DFT results

monoclinic ZrO2 (space group P21/c), rhodium dopant on a zirconium site (Rh_Zr), spin state with total moment 0 μB for defect charge -1 and 1 μB for defect charge -2 by DFT-HSE06 (remark: one charge is never the lowest (negative U)) => transition level above valence band (-1/-2) 4.02 eV, transition level below conduction band (-1/-2) 1.27 eV
added Mg atom in a-MgSiO3, averaged over cells with only the lowest-energy site of each counted by DD-PBE0 on r2SCAN geometries (remark: not checked against measurements; a learned potential made the glass; a charge between them is left out, as it didn't stay on the guest) => transition level above valence band (+2/0) 5.39 eV
rhombohedral ZnInGaO4 (space group R3m), cadmium dopant on an indium site (Cd_In) by DD-RSH-CAM (remark: may be too shallow; the host's gap may be too wide; this method missed its lab check) => transition level above valence band (+1/0) 1.15 eV, transition level below conduction band (+1/0) 3.31 eV, transition level above valence band (0/-1) 1.85 eV, transition level below conduction band (0/-1) 2.62 eV
wurtzite BeO, nitrogen dopant on an oxygen site (N_O) by DFT-HSE06 (remark: the carriers may be the host's own; a charge may not be stable; the host's gap may be too narrow; not checked against measurements) => transition level above valence band (+3/+2) 0.46 eV, transition level below conduction band (+3/+2) 9.10 eV
cubic Y2O3 (space group Ia-3), nitrogen dopant on an oxygen site neighboring the oxygen vacancy (N_O–V_O), minimum-energy configuration at every charge state by DFT-r2SCAN (remark: its two charges lie on unlike sites or axes; not checked against measurements) => transition level above valence band (+1/0) 2.76 eV, pressure coefficient of the transition level's height above the valence band (+1/0) -3 meV/GPa, pressure coefficient of the transition level's depth below the conduction band (+1/0) 31 meV/GPa
rutile TiO2 (space group P42/mnm), calcium dopant on a titanium site (Ca_Ti) by r2SCAN with HSE06 band edges (remark: the host's gap is unsure; the carriers probably lie mostly on the host's atoms) => transition level above valence band (0/-2) 0.12 eV, transition level below conduction band (0/-2) 3.26 eV
cubic In4AsP3 (space group P-43m), interstitial aluminum (Al_i), ordered alloy by G0W0 from r2SCAN + r2SCAN+rVV10 relaxation energies (remark: a lower state may be missing; an unsure finite-size correction; not converged with the cell's size; not checked against measurements) => transition level above valence band (+3/+2) 0.71 eV
α-quartz SiO2, hafnium dopant on a silicon site (Hf_Si) by DD-RSH-CAM (remark: spin-orbit coupling matters here, and is left out; less sure for a partly filled d or f shell; a charge may not be stable; the host's gap may be too wide) => transition level above valence band (+1/0) 1.98 eV, transition level below conduction band (+1/0) 8.95 eV